tetragonal Ta₂W₃TiC₆ (P4mm, no. 99) by SOGGA → density of electronic states g(E) within roughly 0.4 eV on either side of the Fermi level 0.399 states/eV per atom
ScOI, 2D sheet by rev-vdW-DF2 → electron affinity 4.0 eV
Sc2Au2Zn3 (C2/m), neutral Zn interstitial, 28-atom cell by GGA-PBEsol → density of electronic states g(E) within roughly 0.4 eV on either side of the Fermi level 0.500 states/eV per atom
tetragonal Mg₃Sc₄Hf (P4/mmm, no. 123), (110) slab, film thickness 9.1 Å by HSE (remark: doubtful: it includes the strain energy of another functional's geometry) → E_surf 1.2 J m⁻²
monoclinic BaAgSbSe₃ (P2₁/m, no. 11), magnesium-for-antimony substitution, 1/4 substitution by HSE (remark: doubtful: it includes the strain energy of another functional's geometry) → energy of substitution -1.8 eV
monoclinic SnSi₂N₄ (Cc, no. 9), neutral lithium in an interstitial position, 28-site supercell, all Δμ = 0 relative to the elemental phases by LDA (remark: doubtful: it includes the strain energy of another functional's geometry) → E_form 1.3 eV
tetragonal WAgCu (I4mm, no. 107), (100) slab, film thickness 10.9 Å by HSE → theoretical VBM–CBM gap 0.0 eV
monoclinic CuAg₄Au₃Al (Cm, no. 8) by EAM (force field) → mean atomic volume 16 A^3/atom
TiAg2Cu3Al4 (Cm), (010) surface, 4.1 Å film by PET-OMat-S (machine-learned potential) → E_surf 1.1 J m⁻²
monoclinic BaSr₂SnN (P2/m, no. 10) by GGA-PBEsol → lattice parameter along the a axis 5.240 angstrom, lattice parameter b 5.242 angstrom, lattice parameter c 5.282 angstrom
ScNbSi (I4/mmm) by r²SCAN → lattice parameter along the a axis 3.875 angstrom, lattice parameter c 14.77 angstrom, density 4.972 g/cm3, nearest-neighbor distance averaged over all atoms 2.769 angstrom, minimum atomic pair distance r_min 2.740 angstrom
monoclinic PtAu₃In₂ (C2/m, no. 12) by GGA-PBEsol → mean atomic volume 19 A^3/atom
HP-LaPdSn, (101̄0) slab, film thickness 6.6 Å by HISS → theoretical VBM–CBM gap 0.0 eV
SrPdCuGe2 (I-4m2), (100) surface, 4.3 Å film by GGA-PBEsol → density of electronic states g(E) within roughly 0.2 eV on either side of the Fermi level 0.495 states/eV per atom
tetragonal Hf₂TaIr (P4/mmm, no. 123), neutral missing iridium atom, 32-site supercell, all Δμ = 0 relative to the elemental phases by mBEEF (remark: doubtful: it includes the strain energy of another functional's geometry) → E_form 2.4 eV
monoclinic NbTi₂Mo₂S₁₀ (Cm, no. 8), neutral missing titanium atom (site 2 of 2), 30-site supercell, all Δμ = 0 relative to the elemental phases by r²SCAN+D3(BJ) (remark: doubtful: the cell, or its vacuum, may be too small for this result) → E_form 6.0 eV
trigonal InAl₄BAs₆ (P3m1, no. 156) by PBE0-1/3 → theoretical largest eigenvalue gap in the neighborhood of the Fermi level 1.448 eV, theoretical electronic gap between occupied and empty levels 1.448 eV
monoclinic Sr₂Mg₂ZnAu₃Ga₄ (Cm, no. 8) by r²SCAN → average bond length from Zn to its 3 closest atoms 2.538 angstrom, average bond length from Au to its 3 closest atoms 2.574 angstrom
tetragonal Pt₃NiAl₄ (P4/mmm, no. 123), neutral missing nickel atom, simulation box of 32 atoms by r²SCAN-L → density of electronic states g(E) within roughly 0.4 eV on either side of the Fermi level 0.381 states/eV per atom
trigonal Cs₂LiCrBr₆ (P3̄m1, no. 164), (101̄0) slab, film thickness 19.3 Å by GGA-PBEsol → theoretical VBM–CBM gap 1.5 eV
Ag7Cu (I4/mmm), neutral Cu interstitial, 32-atom cell by HSE12 → density of electronic states g(E) within roughly 0.4 eV on either side of the Fermi level 0.227 states/eV per atom
monoclinic Mg₂InAl₃O₈ (C2/m, no. 12), neutral missing aluminum atom (4-fold site), 28-site supercell, all Δμ = 0 relative to the elemental phases by r²SCAN → E_form 12.8 eV
monoclinic ZrSn₂S₂Se₄ (Cm, no. 8) by HSE06+D3 → lattice parameter along the a axis 14.35 angstrom, lattice parameter b 3.742 angstrom, lattice parameter c 8.977 angstrom, density 5.079 g/cm3, nearest-neighbor distance averaged over all atoms 2.616 angstrom, lattice angle β of the conventional cell 106.0 °
monoclinic NbW₃S₃Se₅ (Pm, no. 6), nitrogen-for-sulfur substitution (site 2 of 3), 1/6 substitution by PET-OMat-S (machine-learned potential) (remark: doubtful: it includes the strain energy of another functional's geometry) → energy of substitution 1.8 eV
rhombohedral TlO₃Cl (R3m, no. 160), neutral missing thallium atom, simulation box of 35 atoms by GGA-PBEsol (remark: doubtful) → total spin magnetic moment of the cell 0.006 Bohr magnetons, largest atomic spin magnetic moment 0.000 Bohr magnetons
triclinic In₃Ga₄As₂Sb₅ (P1, no. 1), sulfur-for-arsenic substitution (next to 3 Ga and 1 In), 1/4 substitution by r²SCAN → lattice parameter along the a axis 4.402 angstrom, lattice parameter b 9.737 angstrom, lattice parameter c 10.70 angstrom, mean distance between the dopant and its 4 nearest neighbours 2.590 angstrom, relative change in volume per atom 0.245 %
tetragonal PdAu₁₂Ag₃ (P4/mmm, no. 123), neutral missing gold atom (site 4 of 5), simulation box of 32 atoms by r²SCAN → density of electronic states g(E) within roughly 0.4 eV on either side of the Fermi level 0.291 states/eV per atom
tetragonal Sr₂Ca (I4/mmm, no. 139), (110) slab, film thickness 14.5 Å by PET-MAD-S 1.6 (machine-learned potential) → E_surf 0.4 J m⁻²
Pt3Pd7 (C2/m) by r²SCAN → density of electronic states g(E) within roughly 0.2 eV on either side of the Fermi level 1.804 states/eV per atom
tetragonal Rb₂RuCl₅Br (I4mm, no. 107), (100) slab, film thickness 3.5 Å by WC (remark: doubtful: it includes the strain energy of another functional's geometry) → E_surf 0.2 J m⁻²
rhombohedral Ba₃UAgS₆ (R3̄c, no. 167), cadmium-for-silver substitution, 1/4 substitution by TASK → total spin magnetic moment of the cell 5.003 Bohr magnetons, largest atomic spin magnetic moment 1.687 Bohr magnetons
monoclinic Ag₂In₂SeTe₃ (C2, no. 5), antimony-for-tellurium substitution (site 1 of 2), 1/12 substitution by BEEF-vdW → theoretical electronic gap between occupied and empty levels 0.000 eV